r2SCAN run on Y6C2Se3S (space group C2/m) finished: resistivity times mean free path along worst axis = 33.6 ×10⁻¹⁶ Ω m²
r2SCAN run on VMnFe4 (space group P2/c) finished: resistivity times mean free path along worst axis = 21.2 ×10⁻¹⁶ Ω m², spin polarisation of current = 52 %
r2SCAN run on MgCu3Ga3 (space group R-3) finished: resistivity times mean free path along worst axis = 17.9 ×10⁻¹⁶ Ω m²
r2SCAN run on Mg4Cu2In5 (space group P2/m) finished: resistivity times mean free path along worst axis = 15.2 ×10⁻¹⁶ Ω m²